Simulation summary

Formula  Symmetry  Functional  Remark  Formation energy [eV atom⁻¹]
AgNaBr2  R-3m, rhombohedral  PBE+D3  -  -1.14
Ti3Ta2Co4Cu  P4mm, tetragonal  MACE-MPA-0 (machine-learned potential)  doubtful: it relaxed to a cell whose proportions differ from the given one's by over 8%  -0.23
Ta4NbV3C4  Pm  r2SCAN meta-GGA  -  -0.63
La5Sn3  P63/mcm  PET-OMAD-S (machine-learned potential)  doubtful: it relaxed to a cell whose proportions differ from the given one's by over 8%  -0.70